First-principles data

formula & symmetry & system & functional & remark & result \\
\hline
isolated system of one neutral titanium atom and one neutral niobium atom & - & collision treated classically, repulsive wall only, lowest state found, as a function of relative translational energy & scalar-relativistic LDA & not checked against measurements & diffusion cross section at 100 eV 3.66 Å²; diffusion cross section at 300 eV 2.37 Å²; diffusion cross section at 1000 eV 1.31 Å²; diffusion cross section at 3000 eV 0.654 Å² \\
clean Si0.5Ge0.5(001)-2×1 & - & reaction SiH3CH3(g) → SiH2CH3* + H* (dissociative adsorption) at the two atoms of one dimer (bare Si and bare Si), 2.46 nm² cell & transition-state theory on rev-vdW-DF2//r²SCAN+rVV10 & r2SCAN+rVV10 missed its lab check on barriers; one random arrangement of the alloy & log10[k(800 °C)/s⁻¹], starting from the adsorbed state 10.7; log10[k(1000 °C)/s⁻¹], starting from the adsorbed state 11.0 \\
MoSi2 & I4/mmm & C11b structure, in compression along [001], other stresses relaxed & r2SCAN meta-GGA & - & lowest phonon frequency at 12% compressive strain (small-supercell wavevectors, translational modes excluded, negative if imaginary) 5.05 THz; lowest phonon frequency at 16% compressive strain (small-supercell wavevectors, translational modes excluded, negative if imaginary) 2.27 THz \\
freestanding (111)-oriented Hf0.5Zr0.5O2 thin film 5 cation layers thick, cut from the ferroelectric orthorhombic Pca2_1 phase & - & spontaneous polarization along c, Hf/Zr/Hf/Zr plane sequence, top and bottom surfaces each with 1 HCl added per 45 Å² & one-shot HSE06 on r²SCAN+rVV10 orbitals and geometries & not checked against measurements & total energy of the corresponding bulk phase relative to the bulk m-phase (P21/c) 66.1 meV per cation \\
molecularly adsorbed cyclohexa-1,3-diene on ruthenium (10-11) & - & chd: 1,3-cyclohexadiene & detailed balance with unit sticking on r²SCAN+rVV10//rev-vdW-DF2 & the same calculation in rev-vdW-DF2 missed its lab check on binding energies; some starts fell apart, so it may be short-lived & log10(kd/s⁻¹) for desorption at 200 °C -15.7; log10(kd/s⁻¹) for desorption at 300 °C -9.7; log10(kd/s⁻¹) for desorption at 400 °C -5.5 \\
gaseous PO2Br & - & name: bromodioxophosphorus & ωB97M-V without VV10//ωB97X-D3(BJ) & not checked against measurements & isotropic static electronic polarizability 7.14 Å³ \\
Si at a Σ = 11 (113)[1-10] symmetric tilt GB in body-centred cubic Mo & - & most open Mo substitutional site, solute coverage 1/0.99 nm⁻² & r2SCAN meta-GGA & this method missed its lab check & impurity segregation energy with respect to the substitutional position in bulk Mo (negative = attractive) 0.46 eV \\
Ba-substituted perovskite SrTiO3 (1 Ba on Sr sites per 4 formula units) & - & (111) film at 0% biaxial strain, space group Pm, pseudocubic axes a ≤ b ≤ c, single domain at 0 K and fixed strain & DFT-LDA & the same calculation in r2SCAN+rVV10 missed its lab check; for one orientation of the dopants; seems to include a switch that may be irreversible; the cell is polar, so this may be a frozen ferroelectric's response; its symmetry isn't settled; r2SCAN+rVV10 missed a lab check of how strain shifts anatase's soft mode; omits the quantum motion that keeps real SrTiO3 non-polar & polarisation response to a 1 MV/cm field normal to the film, in the more polarisable sense 34.15 μC/cm²; stored energy density at an out-of-plane field of 1 MV/cm in the softer direction 5.57 J/cm³ \\
bare copper(111) & - & reaction HfCl4 → HfCl3* + Cl* at a full inhibitor layer of 1,2,4-triazole (bound by triazole → C2H2N3* + ½ H2; 5.4 per nm²), less one molecule per cell,, 1.48 nm² slab cell, gas phase at 10 Pa & transition-state theory on rev-vdW-DF2//r²SCAN+rVV10 & not checked against measurements; the inhibitors move aside, over an unknown barrier; with estimated vibrations & Arrhenius activation energy Ea with the adsorbed state as initial state, T = 250 °C 0.20 eV; log10 of the rate constant from the adsorbed state in s⁻¹ at 250 °C 11.2; log10 kr (reverse reaction, kr in s⁻¹) at 250 °C 11.3; log10 of the forward rate per site in s⁻¹ at 250 °C, ignoring the reverse reaction 4.1 \\
dissociative electron attachment to gas-phase MoO2I2 yielding MoOI2⁻ + O & - & - & r²SCAN-D4//ωB97X-D3(BJ) & not checked against measurements & thermochemical threshold Eth(0 K) 4.24 eV \\
rutile SnO2 & P42/mnm & Mg on Sn's site, charge +1, spin 3/2, about Cs symmetry, nucleus: Sn with 6 O at 2.01 to 2.16 Å, 2.16 Å from the atom with the most spin, mean of 2 alike & PBEsol on HSE06 geometries & a lower, rearranged state exists; the ground state is unsure; not a gapped ground state in this method & atomic spin population (Voronoi partitioning) -0.006 electrons \\
an isolated pair of neutral P and Y atoms & - & lowest electronic state found, relative to the separate atoms & scalar-relativistic Hartree-Fock & not checked against measurements & interatomic potential at 1.8 Å 3.953 eV; interatomic potential at 2 Å 0.767 eV; interatomic potential at 2.2 Å -0.606 eV \\